Calculated properties

Ca<sub>4</sub>AsS<sub>2</sub>Cl in I4/mmm, #139, Si<sub>As</sub>, 1 out of 4 | TASK | net μ<sub>spin</sub> per cell: 1 μ_B | largest on-site spin moment: 0.250 μ_B
BeCN<sub>2</sub> in I-42d, #122, Sb<sub>Be</sub>, 1 out of 12 | DFT-r2SCAN | net μ<sub>spin</sub> per cell: 1 μ_B | largest on-site spin moment: 0.288 μ_B
InCrS<sub>3</sub>, Cr<sub>In</sub><sup>0</sup> in a sheet, cell size N<sub>atoms</sub> = 20 | DFT (LDA) | net μ<sub>spin</sub> per cell: 15 μ_B | largest on-site spin moment: 3.281 μ_B
hexagonal LiO in P63/mmc, Be substituting for Li (site 2 of 2), 1 in 16 | GAM | net μ<sub>spin</sub> per cell: 1 μ_B | largest on-site spin moment: 0.394 μ_B
TlMo<sub>2</sub>O<sub>2</sub>Cl<sub>7</sub> in P-1, #2, Tl<sub>Mo</sub><sup>0</sup> (5-fold site), cell size N<sub>atoms</sub> = 24 | DFT-r2SCAN | net μ<sub>spin</sub> per cell: 1 μ_B | largest on-site spin moment: 0.680 μ_B
CuC2N3 in Cmcm, As substituting for Cu, 1 in 6 | DD-RSH-CAM | net μ<sub>spin</sub> per cell: 2 μ_B | largest on-site spin moment: 0.758 μ_B
HfSn<sub>3</sub>S<sub>6</sub>Se<sub>2</sub> in P3m1, #156, Sn<sub>i</sub><sup>0</sup>, cell size N<sub>atoms</sub> = 36 | HSE06+D3(BJ) (remark: doubtful) | net μ<sub>spin</sub> per cell: 0.500 μ_B | largest on-site spin moment: 0.051 μ_B
GdVO4 in I41/amd, Lu substituting for Gd, 1 in 6 | N12 | net μ<sub>spin</sub> per cell: 35 μ_B | largest on-site spin moment: 6.752 μ_B
FrAt in Pm-3m, neutral Fr interstitial, 32-atom cell | DFT-r2SCAN (remark: doubtful) | net μ<sub>spin</sub> per cell: 0.248 μ_B | largest on-site spin moment: 0.008 μ_B
two-layer pseudowollastonite (CaSiO<sub>3</sub>), In<sub>Ca</sub> (site 2 of 2), 1 out of 6 | r2SCAN+rVV10 | net μ<sub>spin</sub> per cell: 1 μ_B | largest on-site spin moment: 0.229 μ_B
InAl<sub>4</sub>P<sub>4</sub>Sb in R3m, #160, V<sub>Sb</sub><sup>0</sup>, cell size N<sub>atoms</sub> = 40 | r2SCAN+D3(BJ)-ATM | net μ<sub>spin</sub> per cell: 1 μ_B | largest on-site spin moment: 0.188 μ_B
Ba3V4O13 in C2/c, H substituting for O (site 1 of 7), 1 in 26 | r2SCAN+D3(BJ) | net μ<sub>spin</sub> per cell: 1 μ_B | largest on-site spin moment: 0.353 μ_B
pyrite-type MgO<sub>2</sub>, In<sub>Mg</sub>, doped with 6.25% indium | rev-vdW-DF2 | net μ<sub>spin</sub> per cell: 0.999 μ_B | largest on-site spin moment: 0.398 μ_B
KB3S5 in P1, As substituting for S (site 2 of 5), 1 in 20 | DFT-PBEsol | net μ<sub>spin</sub> per cell: 0.999 μ_B | largest on-site spin moment: 0.314 μ_B
Li<sub>2</sub>NiO<sub>3</sub> in C2/m, #12, Cu<sub>Ni</sub>, 1 out of 8 | TASK | net μ<sub>spin</sub> per cell: 0.983 μ_B | largest on-site spin moment: 0.413 μ_B
Pd<sub>5</sub>Au<sub>2</sub>Cu in Pbam, #55, Ni<sub>Pd</sub> (site 3 of 3), 1 out of 20 | DFT-HSE06 (remark: doubtful) | net μ<sub>spin</sub> per cell: 0.046 μ_B
Hf2ZrSiC4 in P3m1, In substituting for Si, 1 in 4 | r2SCAN+D3(BJ)-ATM | net μ<sub>spin</sub> per cell: 0.923 μ_B | largest on-site spin moment: 0.218 μ_B
HgMnO3 in R-3, neutral Mn interstitial, 30-atom cell | LDA+U (remark: doubtful: the moment doesn't fit the electron count, so bands are partly filled on this k-mesh) | net μ<sub>spin</sub> per cell: 4.337 μ_B | largest on-site spin moment: 4.488 μ_B
tetragonal perovskite SrHfO<sub>3</sub>, H<sub>O</sub> (6-fold site), 1 out of 18 | DFT-PBEsol (remark: doubtful: the moment doesn't fit the electron count, so bands are partly filled on this k-mesh) | net μ<sub>spin</sub> per cell: 0.671 μ_B | largest on-site spin moment: 0.048 μ_B
λ-Fe<sub>2</sub>W, Hf<sub>W</sub>, doped with 8.33% hafnium | DFT-PBEsol (remark: doubtful) | net μ<sub>spin</sub> per cell: 12.97 μ_B | largest on-site spin moment: 1.069 μ_B
Y<sub>6</sub>CoI<sub>10</sub> in P-1, #2, Li<sub>i</sub><sup>0</sup>, cell size N<sub>atoms</sub> = 34 | DFT-PBEsol (remark: doubtful: the moment doesn't fit the electron count, so bands are partly filled on this k-mesh) | net μ<sub>spin</sub> per cell: 0.503 μ_B | largest on-site spin moment: 0.019 μ_B
delafossite YCuO<sub>2</sub> in R-3m, #166, Ca<sub>Y</sub>, 1 out of 7 | GAM | net μ<sub>spin</sub> per cell: 0.999 μ_B | largest on-site spin moment: 0.106 μ_B
Lu3AlO6 in R-3, neutral Al vacancy (site 2 of 2), 40-atom cell | r2SCAN+D4 | net μ<sub>spin</sub> per cell: 3 μ_B | largest on-site spin moment: 0.243 μ_B
LiGaI<sub>4</sub> in I-4, #82, Pb<sub>Ga</sub>, 1 out of 5 | DFT (LDA) | net μ<sub>spin</sub> per cell: 0.999 μ_B | largest on-site spin moment: 0.123 μ_B
Sr<sub>3</sub>Gd<sub>4</sub>O<sub>9</sub> in R3, #146, V<sub>Gd</sub><sup>0</sup> (site 4 of 4), cell size N<sub>atoms</sub> = 32 | DFT-PBEsol | net μ<sub>spin</sub> per cell: 46 μ_B | largest on-site spin moment: 6.837 μ_B
cation-ordered rock salt Li<sub>3</sub>NbO<sub>4</sub>, Hf<sub>Nb</sub>, 1 out of 4 | DFT-PBEsol | net μ<sub>spin</sub> per cell: 1 μ_B | largest on-site spin moment: 0.151 μ_B
CaGa<sub>4</sub>O<sub>7</sub> in C2/c, #15, C<sub>Ga</sub> (site 2 of 2), 1 out of 8 | DFT-PBEsol | net μ<sub>spin</sub> per cell: 0.948 μ_B | largest on-site spin moment: 0.130 μ_B
ZrSSe in P3m1, #156, Cl<sub>Se</sub> (site 5 of 5), 1 out of 15 | rVV10 (remark: doubtful: the moment doesn't fit the electron count, so bands are partly filled on this k-mesh) | net μ<sub>spin</sub> per cell: 0.519 μ_B | largest on-site spin moment: 0.091 μ_B
Cd<sub>2</sub>Mn<sub>3</sub>O<sub>8</sub> in C2/m, #12, S<sub>O</sub> (site 1 of 3), 1 out of 16 | AK13 (remark: not the ground state) | net μ<sub>spin</sub> per cell: 18 μ_B | largest on-site spin moment: 3.058 μ_B
MgAu<sub>2</sub>F<sub>8</sub> in C2/m, #12, S<sub>F</sub> (site 1 of 3), 1 out of 24 | rVV10 | net μ<sub>spin</sub> per cell: 1 μ_B | largest on-site spin moment: 0.602 μ_B
CsTlZn<sub>2</sub>Sb<sub>2</sub> in P-3m1, #164, V<sub>Zn</sub><sup>0</sup>, cell size N<sub>atoms</sub> = 24 | vdW-DF-C09 (remark: doubtful) | net μ<sub>spin</sub> per cell: 0.450 μ_B | largest on-site spin moment: 0.110 μ_B
YBiO<sub>3</sub> in C2/c, #15, Zn<sub>Bi</sub>, 1 out of 8 | optPBE-vdW | net μ<sub>spin</sub> per cell: 1 μ_B | largest on-site spin moment: 0.238 μ_B